Simulation summary

crystal & space group & case & theory & calculated E$_g$ [eV] \\
\hline
ZrHfO$_4$ & Cmmm & [100]–[001] shear strain: +1.5% & SCAN0 & 6.4 \\
Sn$_2$MgBr$_6$ & C2/m & - & r2SCAN+rVV10 & 2.7 \\
N$_3$Cl & Cmc2$_1$ & under 4 GPa pressure & HSE06+D3 & 3.5 \\
ZnCoRhTa & F$\bar{4}$3m & +3.6% biaxial strain in (110), no Poisson relaxation & r2SCAN meta-GGA & 0.0 \\
PtRh$_2$Sc$_3$ & P4/mmm & -1% (001) biaxial strain & HSE06 hybrid DFT & 0.0 \\
TaW2S4Se2 & P3m1 & +2.25% biaxial strain in the (0001) plane & HSE06+D3(BJ) & 0.0 \\
NbSe$_2$Cl$_2$ & - & atomically thin sheet, in-plane uniaxial ε = +1%, ⊥ shortest lattice translation & GLLB-SC & 2.2 \\
SnAu$_2$SbBi$_2$ & Cm & under 3 GPa pressure & HISS+SOC & 0.0 \\